Simulation summary

Q: What does GGA-PBEsol give for Mo₄W₃Al (space group Pmmm, #47)?
A: The density of states N(E) averaged over approximately E_F ± 0.2 eV is 0.774 states/eV per atom, the G_VRH is 108.8 GPa, the Young's modulus (Voigt–Reuss–Hill average) is 287.1 GPa, the Poisson's ratio (Hill) is 0.320, the aggregate compressional wave velocity V_P is 5.622 km s⁻¹ and the transverse elastic wave velocity in the polycrystal is 2.891 km s⁻¹.

Task: estimate the GGA-PBEsol result for BaPd2Au (space group R-3m).
Answer: density of states N(E) averaged over approximately E_F ± 0.2 eV 0.384 states/eV per atom, Fermi-surface average of v_F 7.431 10⁵ m/s, G_VRH 24.27 GPa, Young's modulus (Voigt–Reuss–Hill average) 64.24 GPa, c11 163.4 GPa and c12 56.47 GPa

Task: estimate the r2SCAN+rVV10 result for TaGe₂ (tantalum digermanide) (space group Fddd, #70).
Answer: density of states N(E) averaged over approximately E_F ± 0.2 eV 0.305 states/eV per atom

Task: estimate the SCAN result for TiZrTaSe₆ (space group P3m1, #156) (under biaxial strain of +1.5% in the (0001) plane).
Answer: density of states N(E) averaged over approximately E_F ± 0.2 eV 0.383 states/eV per atom

Task: estimate the r²SCAN result for V₂GaC (space group P6₃/mmc, #194).
Answer: density of states N(E) averaged over approximately E_F ± 0.2 eV 0.564 states/eV per atom and relative energy E_rel (reference: R3m structure) -14.38 meV/atom

Task: estimate the GGA-PBEsol result for YTiB₄ (space group P6/mmm, #191) (keeping the YZrB₄ lattice).
Answer: density of states N(E) averaged over approximately E_F ± 0.2 eV 0.280 states/eV per atom, free-carrier plasma energy averaged over all directions 5.038 eV, ħω_p,ab 5.303 eV, Drude plasma frequency for light polarized along c 4.462 eV, ρ_0λ averaged over transport directions 12.18 10⁻¹⁶ Ω m² and basal-plane ρλ 11.04 10⁻¹⁶ Ω m²

Task: estimate the rSCAN result for A15 Nb₃Sb (external pressure of 8 GPa) (remark: doubtful).
Answer: density of states N(E) averaged over approximately E_F ± 0.2 eV 0.484 states/eV per atom

Task: estimate the r²SCAN result for LaAuSn (space group P6₃mc, #186) (remark: doubtful: the average over energy may be far from the value at the Fermi level itself, and can even change the other way).
Answer: density of states N(E) averaged over approximately E_F ± 0.2 eV 0.247 states/eV per atom

Q: What does WC give for TiCoGe (space group P6̄2m, #189) (remark: doubtful: the average over energy may be far from the value at the Fermi level itself, and can even change the other way)?
A: The density of states N(E) averaged over approximately E_F ± 0.2 eV is 0.812 states/eV per atom.

Task: estimate the WC result for Zr₆In₂N (space group Fm3̄m, #225) (keeping the Ti₆In₂N lattice).
Answer: density of states N(E) averaged over approximately E_F ± 0.2 eV 0.854 states/eV per atom

Q: What does GGA-PBEsol give for MgAg2 (space group C2/c)?
A: The density of states N(E) averaged over approximately E_F ± 0.2 eV is 0.270 states/eV per atom, the free-carrier plasma energy averaged over all directions is 7.167 eV and the ρ_0λ averaged over transport directions is 11.43 10⁻¹⁶ Ω m².

Task: estimate the r²SCAN result for NbRu₃ (space group Pm3̄m, #221) (keeping the NbNi₃ lattice).
Answer: density of states N(E) averaged over approximately E_F ± 0.2 eV 0.822 states/eV per atom and Fermi-surface average of v_F 6.390 10⁵ m/s

Q: What does GGA-PBEsol give for CdCu₃O₄ (space group R3m, #160)?
A: The density of states N(E) averaged over approximately E_F ± 0.2 eV is 0.939 states/eV per atom.

Q: What does GGA-PBEsol give for LaAg2Al2 (space group I4/mmm) (+0.75% biaxial strain in the (110) plane)?
A: The density of states N(E) averaged over approximately E_F ± 0.2 eV is 0.659 states/eV per atom, the E(ε) − E(0) is 0.844 meV/atom and the mean in-plane normal stress in the tension-positive convention is 0.822 GPa.

Task: estimate the LAK result for MgTi (space group Cmme).
Answer: density of states N(E) averaged over approximately E_F ± 0.2 eV 0.482 states/eV per atom and Fermi-surface average of v_F 3.256 10⁵ m/s

Q: What does HSE03 give for ordered Sn₀.₅Ge₂.₅C (space group Cmm2, #35)?
A: The density of states N(E) averaged over approximately E_F ± 0.2 eV is 0.082 states/eV per atom.